The reaction La-O + H2 → La-H + H-O of one molecule with one La-O bond in glassy La2O3 (at one 2.44 Å bond chosen for a low-lying TS, where the attacked La has 6 O neighbors and the leaving O has 4 La, at 90°, 119° and 137° to the bond) was studied in r²SCAN on r²SCAN+rVV10 geometries (remark: barely checked against measurements; a learned potential made the glass; probably about 0.2 eV too low, to judge by coupled cluster on molecules; the search is unsure in glasses with a metal; the attacked bond doesn't fully break), where its transition-state energy relative to the gas-phase molecule and pristine glass equals 0.23 eV and its Ea (from the molecule's lowest state next to the bond) equals 0.10 eV.
Within optB88-vdW//rev-vdW-DF2, the reaction MeCpH* → (MeCp)* + H* on Si-terminated ZrSi2(021) (axes c < a < b) (MeCpH: 1-methylcyclopentadiene) (remark: the same calculation in rev-vdW-DF2 missed its lab check) is found to have an Ea from the adsorbed reactant of 0.79 eV and a saddle-point energy with respect to the gaseous reactant of -0.68 eV.
Within LAK on r²SCAN geometries, InGaZnO4 (R3m) with Ti on 4% of the Zn sites (4.9×10²⁰ cm⁻³) (crystal with Ga and Zn in separate layers, periodic array of neutral dopants, at the undoped r2SCAN lattice, no spin-orbit coupling) (remark: not checked against measurements) is found to have a penetration of the Fermi level into the conduction band of 1.079 eV.
Al(CH3)2Cl(ads) on (Al,Sc)-terminated Al3Sc(111) with I preadsorbed at 5.2 nm⁻² (surface cell area 1.16 nm²) was studied in optB88-vdW//rev-vdW-DF2 (remark: the same calculation in rev-vdW-DF2 missed its lab check on clean surfaces; the layer rearranges into a higher form than its reference, and a lower one may exist), where its adsorption energy E_ads (negative = bound) equals -1.02 eV.
an intermediate of the gas-phase ligand exchange AlH(CH3)2 + Al(N(CH3)2)3 → Al(N(CH3)2)(CH3)2 + AlH(N(CH3)2)2 (singlet, with both the old and the new bonds) was studied in r²SCAN-D4//ωB97X-D3(BJ) (remark: not checked against measurements), where its enthalpy relative to the separated reactants at 298 K equals -175.6 kJ/mol.
The F–Al complex (F_O–Al_Hf) in ZrHfO4 (Pc) (polar orthorhombic phase, Hf and Zr in alternate (001) planes, charge -1, spin 1/2, on the O site with 2 Hf and 1 Zr at a mean 2.11 Å, about C1 symmetry, nucleus: Zr with 7 O at 2.04 to 2.30 Å, 3.55 Å from the atom with the most spin) was studied in PBEsol on HSE06 geometries (remark: not checked against measurements), where its ⁹¹Zr quadrupole coupling constant CQ equals 20.2 MHz.
gaseous HfCl3(dmp) (name: trichloro(3-dimethylaminopropyl)hafnium) was studied in G0W0@ωB97X-D3(BJ)//ωB97X-D3(BJ) (remark: not checked against measurements), where its binding energy of occupied level 7 counted down from the HOMO, degenerate levels counted once equals 12.4 eV, its binding energy of occupied level 8 counted down from the HOMO, degenerate levels counted once equals 12.6 eV, its binding energy of occupied level 9 counted down from the HOMO, degenerate levels counted once equals 12.7 eV, its binding energy of occupied level 10 counted down from the HOMO, degenerate levels counted once equals 13.2 eV, its binding energy of occupied level 11 counted down from the HOMO, degenerate levels counted once equals 13.5 eV and its binding energy of occupied level 12 counted down from the HOMO, degenerate levels counted once equals 13.8 eV.
Within rev-vdW-DF2, the reaction Cu(dmap)2* → Cu(CH3N(CH2)CH2CH(CH3)O)(dmap)* + H* on Al/Cu-terminated θ-CuAl2(101) (dmap: 1-dimethylamino-2-propoxide) (remark: this method puts whole depositions too far uphill; a bond is so stretched that an adsorbate may be little more than its pieces; the surface itself rearranges) is found to have an energy of reaction with all species adsorbed separately of 0.24 eV.
Within DD-r²SCAN, the Pt–Ge complex (Pt_Si–Ge_Si) in diamond cubic Si (Fd-3m) (spin-polarized, total moment 1 μB at charge state +1 and 0 μB at charge state 0) (remark: the spin is unsure; the pair isn't bound at some charges) is found to have a (0/+) level relative to the valence band maximum of 0.40 eV and a (0/+) level's depth below the conduction band minimum of 0.75 eV.
An O atom (bonded to 3 Ga; 2.88 Å from the defect) at an O vacancy holding one H (charge -1; as H on metal; the missing O was bonded to 3 Ga; nearest metals Ga at 1.6 Å, Ga at 1.7 Å, Ga at 2.2 Å, Zn at 3.3 Å and Ga at 3.5 Å) in amorphous Ga-Zn mixed oxide with a molar Ga-to-Zn ratio of 2:1 was studied in r²SCAN (remark: not checked against measurements; a learned potential made the glass; metals trap two of the electrons; without the cell's charged background, about 0.2 eV higher per unit of positive charge; with the core hole its sign may differ), where its O 1s binding energy shift in the initial-state approximation, relative to the O mean in the pristine film equals 0.02 eV and its O 1s binding energy shift without final-state effects, relative to the same atom in the absence of the defect equals -0.35 eV.
Within GGA-PBEsol, the band of the bend of OH bonded to Si (mixed with the Si-O stretch of OH bonded to Si; motion of the slab's own bonds; 2 modes per cell) at the reacting site before the step O-H* + SiMe2(NMe2)2 → O-SiMe(NMe2)2* + CH4 on hydroxylated (101) face of α-cristobalite SiO2 with 4.9 OH nm⁻² present as single silanols (cell area 1.6 nm²) (remark: not checked against measurements) is found to have an IR intensity per cell with the field normal to the surface of 30 km/mol.
the reaction Ru(CH3)Cp(CO)2* → RuCp(CO)2* + CH3* on Ru(0001) precovered with 7.5 CO per nm² (surface cell area 1.59 nm²) was studied in harmonic transition-state theory on r²SCAN+rVV10//rev-vdW-DF2 (remark: the same calculation in rev-vdW-DF2 missed its lab check on clean surfaces' barriers; may be too fast, as any rise to the separated fragments isn't counted), where its log10 k_fwd (s⁻¹) at 200 °C equals 8.9, its log10 k_fwd (s⁻¹) at 300 °C equals 9.6, its log10 k_fwd (s⁻¹) at 400 °C equals 10.1 and its log₁₀ of the reaction probability per gas-surface collision at 300 °C, without blocking by the layer equals 0.0.
acid hydrolysis of the Ge-Ge bond of GeH(GeH3)(OH)-GeH3 with H3O⁺ in aqueous solution (germanium cluster model) (with 3 extra water molecules treated explicitly, 1 mol L⁻¹ etchant, direct pathway involving no adduct) was studied in ωB97M-V/C-PCM//B3LYP-D4 (remark: this method missed its lab check; the change with temperature is unreliable; probably too high, as the hydronium must stay beside the bond; ωB97M-V's barriers for Ge and SiGe are far above those from measured etch rates), where its log₁₀(k_TST/s⁻¹) per bond (80 °C, [etchant] = 1 M) equals -16.5 and its log₁₀(k_TST/s⁻¹) per bond (160 °C, [etchant] = 1 M) equals -12.9.
Within r²SCAN, a Ga atom (with a share of the trapped electrons; neighbours O at 1.84, 1.92 and 1.93 Å; nearest metal In at 2.60 Å; 3.58 Å from the defect) at interstitial H (charge -1; as a hydroxyl; nearest metals Ga at 2.4 Å, Ga at 2.5 Å, Ga at 2.6 Å, Ga at 2.6 Å and In at 2.8 Å) in amorphous In-Ga oxide (In:Ga = 1:2) (remark: not checked against measurements; a learned potential made the glass; metals trap two of the electrons, and in HSE06 such forms are almost never as stable as charge +1; includes a lasting rearrangement of the glass; without the cell's charged background, about 0.2 eV higher per unit of positive charge; with the core hole its sign may differ) is found to have a Ga 1s binding energy shift in the initial-state approximation, relative to the Ga mean in the pristine film of -0.07 eV and a Ga 1s binding energy shift without final-state effects, relative to the same atom in the absence of the defect of -0.22 eV.
a t-ZrO2 (101) slab in vacuum (P42/nmc, 6 cation layers) (bare, 1 Ta_Zr + 1 N_O per 45 Å² cell in the top cation layer, hkl on a = 3.6, b = 3.6, c = 5.2 Å) was studied in r²SCAN+rVV10 (remark: not checked against measurements), where its site-averaged tantalum effective coordination number equals 4.2, its mean distance from Ta to its bonded neighbours equals 1.938 Å, its average net Bader charge per Ta atom equals 2.80 e, its mean cation-only coordination number of N equals 4, its mean distance from N to its bonded neighbours equals 2.170 Å and its average net Bader charge per N atom equals -1.63 e.
Within transition-state theory on r²SCAN+rVV10, the etch step (*NH)2(*O)SiF + HF(g) + NH3(g) → (*NH)2SiF2 + *OH + NH3(g) (HF breaking the Si-O back bond, with NH3 as the proton's relay) on Si2N2O (amorphous, surface groups per nm²: 1.7 NH2, 3.4 OH, 3.4 NH) (Si site with initial bond lengths Si–F 1.59 Å, Si–O 1.64 Å, Si–N 1.69 and 1.71 Å, 1.64 Å bond cleaved, 1.18 nm² cell) (remark: this method missed its lab check on barriers; a proton is already shared or passed in the adsorbed state; its edge-sharing tetrahedra may be unusually reactive; one patch of a glass that a learned potential made; one site of one small amorphous model; the surface is metastable, as it has a lower form) is found to have a log10 of the forward rate constant (s⁻¹) at 25 °C, starting from the adsorbed reactant of -8.8, a log10 of the forward rate constant (s⁻¹) at 250 °C, starting from the adsorbed reactant of 0.0 and a log10 of the forward rate constant (s⁻¹) at 600 °C, starting from the adsorbed reactant of 4.7.
Within r²SCAN+rVV10, one Si atom on free-standing graphene bearing a 21.8° tilt boundary built from pentagons and heptagons (remark: bonds of the sheet break open; a lower site may be missing; the atom probably desorbs more easily than it passes) is found to have a zero-point vibrational correction to the crossing barrier from the adsorbed minimum of 0.03 eV.
Al–O bond cleavage in AlF2(H2O)-OAl(OH)2(H2O) (a cluster model of Al2O3) by HF2⁻ in aqueous solution (microsolvated by 3 extra waters, 1 mol/L etchant, metal binds the entering ligand first) was studied in r²SCAN-D4/SMD//B3LYP-D4 (remark: this method missed its lab check; the change with temperature is unreliable; the metal has fewer neighbors than in many solids, so may react far more easily than its film; the metal may hold too few waters; ωB97M-V's barriers on metals are below measured ones; forms with a further bridge, which can be much lower, were left out), where its log₁₀(k_TST/s⁻¹) per bond (80 °C, [etchant] = 1 M) equals 7.7.
Within transition-state theory on PBEsol with r²SCAN+rVV10's prefactor, one adsorbed Nb atom on an Cu(110) substrate (remark: the same calculation in r2SCAN+rVV10 missed its lab check on barriers; the adatom is metastable, as it's lower once it enters or rearranges the surface; functionals disagree on its spin; only a scale, as the barrier is under 3 kT) is found to have a Γ_hop per path in the easiest direction at 250 °C of 1.1e+11 s⁻¹ and a Γ_hop per path in the easiest direction at 400 °C of 2.1e+11 s⁻¹.
The Zr–C complex (Zr_Al–C_Al) in corundum (Al2O3) (q = +2) was studied in r²SCAN, where its ⟨q_Bader⟩ over 2 O atoms at 4.3 Å from the defect centre equals -1.67 e.
A surface O atom (bonded to 3 Zr, and to Hf of the adsorbate; 1.1 Å below the adsorbate-free surface's top heavy atom; one of 2 alike) beside the adsorbed product of the step O-H* + O-Hf(NMe2)3* → (O)2Hf(NMe2)2* + HNMe2 (earlier: Hf(NMe2)4 binds at O-H and loses NMe2 as HNMe2) on surface-hydroxylated m-ZrO2(-111) (4.5 OH_br/nm²) (surface coverage 0.75 nm⁻²) was studied in r²SCAN on r²SCAN+rVV10 geometries (remark: the product may have lower forms), where its ground-state QTAIM charge of O equals -1.36 e, its Bader charge on O in the core-hole state, including the charge of the hole equals -0.84 e and its max–min spread in initial-state O 1s chemical shifts among like atoms equals 0.19 eV.
Within r²SCAN + transition-state theory with a kT/h prefactor, a Si dangling bond (backed by two Si and one Ge, a centre of the Pb family) near the interface of SiO2/Si0.5Ge0.5(001) interface with the Si0.5Ge0.5 strained to Si (0.9 Å into the Si0.5Ge0.5 from interface 1, total charge 0, reaction: Si• + H2O → Si-OH + H) (remark: one path at one site in one model; the bonds that change differ from those named; the released atom ends up bonded, not free; may include a change elsewhere in the stack; not checked against measurements) is found to have a log10 of the reverse-reaction rate per second with zero-point vibrational energy correction, 125 °C of -0.4 and a log10 of the reverse-reaction rate per second with zero-point vibrational energy correction, 400 °C of 5.3.
B on N's site next to O on N's site in h-BN (P63/mmc) (at the measured lattice, charge 0, spin 1/2, about C1 symmetry, nucleus: B with 1 N at 1.42 Å, 1 O at 1.53 Å and 1 B at 1.55 Å, 1.55 Å from the atom with the most spin) was studied in DD-PBE0 on HSE06 geometries, where its isotropic component of the boron-11 hyperfine interaction equals -9.71 MHz, its dipolar hyperfine coupling T of ¹¹B (A∥ = a_iso + 2T) equals 9.91 MHz, its CQ(¹¹B) equals -4.62 MHz and its spin density integrated over the atom's Voronoi cell equals 0.157 electrons.
Mn at an interstitial site (Mn_i) in cubic BAs (F-43m) (at the global minimum of its migration energy profile) was studied in r²SCAN (remark: not checked against measurements), where its relaxation volume in charge state +1 with the Fermi level at the valence band maximum equals 13.1 Å³ and its defect relaxation volume in charge state +1 at EF = E_CBM equals 11.9 Å³.